Computed values

Ru6Ge2Si (P-6), +0.5% biaxial strain in the (0001) plane
functional: PW91
calculated band-gap energy: 0.0 eV

BaSrHgAs2 (P3m1), +1.5% uniaxial strain along [1-100]
functional: PBEsol
E(ε) − E(0): 0.859 meV atom⁻¹
σ_uniaxial (tensile > 0): 0.636 GPa

Sn4S2TeSe (Pm)
functional: rVV10
cell length a: 4.697 Å
lattice parameter b: 4.213 Å
c: 11.77 Å
density: 5.316 g/cm³
mean nearest-neighbour distance: 2.737 Å
lattice parameter β (conventional cell): 90.40 °

HfNbN2 (P-6m2)
functional: SevenNet-l3i5 (machine-learned potential)
cell volume per atom: 11 A^3/atom